## Nb14 Sb1 W1 (Cmmm)
r2SCAN meta-GGA results
imaginary part of the dielectric constant due to interband transitions at 0.5 eV: 137
imaginary part of the dielectric constant due to interband transitions at 0.75 eV: 74
imaginary part of the dielectric constant due to interband transitions at 1 eV: 50
imaginary part of the dielectric constant due to interband transitions at 1.25 eV: 38
imaginary part of the dielectric constant due to interband transitions at 1.5 eV: 29
imaginary part of the dielectric constant due to interband transitions at 2 eV: 23

## Ir1 Mg2 Zn2 (C2/c)
r2SCAN meta-GGA results
imaginary part of the dielectric constant due to interband transitions at 0.5 eV: 55
imaginary part of the dielectric constant due to interband transitions at 0.75 eV: 40
imaginary part of the dielectric constant due to interband transitions at 1 eV: 41
imaginary part of the dielectric constant due to interband transitions at 1.25 eV: 32
imaginary part of the dielectric constant due to interband transitions at 1.5 eV: 24
imaginary part of the dielectric constant due to interband transitions at 2 eV: 16

## Cu1 Rh1 Ti2 (I4/mmm)
r2SCAN meta-GGA results
imaginary part of the dielectric constant due to interband transitions at 3 eV: 14
imaginary part of the dielectric constant due to interband transitions at 5 eV: 12

## Ca3Mg2Cu4 (C2/m)
r2SCAN meta-GGA results
imaginary part of the dielectric constant due to interband transitions at 3 eV: 3.7
imaginary part of the dielectric constant due to interband transitions at 5 eV: 3.4

## Ir2 Ti1 Zn1 (Fm-3m)
r2SCAN meta-GGA results
imaginary part of the dielectric constant due to interband transitions at 3 eV: 32
imaginary part of the dielectric constant due to interband transitions at 5 eV: 12

## Al2 Mg1 Ni1 Rh4 (P4/mmm)
r2SCAN meta-GGA results
imaginary part of the dielectric constant due to interband transitions at 3 eV: 13
imaginary part of the dielectric constant due to interband transitions at 5 eV: 4.5

## Ag5 Au2 Cu1 (Pbam)
r2SCAN meta-GGA results
imaginary part of the dielectric constant due to interband transitions at 0.5 eV: 48
imaginary part of the dielectric constant due to interband transitions at 0.75 eV: 13
imaginary part of the dielectric constant due to interband transitions at 1 eV: 5.4
imaginary part of the dielectric constant due to interband transitions at 1.25 eV: 2.9
imaginary part of the dielectric constant due to interband transitions at 1.5 eV: 1.7
imaginary part of the dielectric constant due to interband transitions at 2 eV: 1.5

## In2 Mg1 Pt9 (P4/mmm)
r2SCAN meta-GGA results
imaginary part of the dielectric constant due to interband transitions at 0.5 eV: 50
imaginary part of the dielectric constant due to interband transitions at 0.75 eV: 35
imaginary part of the dielectric constant due to interband transitions at 1 eV: 34
imaginary part of the dielectric constant due to interband transitions at 1.25 eV: 27
imaginary part of the dielectric constant due to interband transitions at 1.5 eV: 27
imaginary part of the dielectric constant due to interband transitions at 2 eV: 39

## Au4 Cu1 Mg3 (P4/mmm)
r2SCAN meta-GGA results
imaginary part of the dielectric constant due to interband transitions at 3 eV: 4.4
imaginary part of the dielectric constant due to interband transitions at 5 eV: 3.0

## La2IrAu3Ga4 (P-4m2)
r2SCAN meta-GGA results
imaginary part of the dielectric constant due to interband transitions at 3 eV: 9.6
imaginary part of the dielectric constant due to interband transitions at 5 eV: 7.9

## Ga1 Ir2 Mo1 (P4/mmm)
r2SCAN meta-GGA results
imaginary part of the dielectric constant due to interband transitions at 3 eV: 20
imaginary part of the dielectric constant due to interband transitions at 5 eV: 11

## Cr2 V1 W1 (Fm-3m)
r2SCAN meta-GGA results
imaginary part of the dielectric constant due to interband transitions at 0.5 eV: 33
imaginary part of the dielectric constant due to interband transitions at 0.75 eV: 22
imaginary part of the dielectric constant due to interband transitions at 1 eV: 20
imaginary part of the dielectric constant due to interband transitions at 1.25 eV: 22
imaginary part of the dielectric constant due to interband transitions at 1.5 eV: 21
imaginary part of the dielectric constant due to interband transitions at 2 eV: 34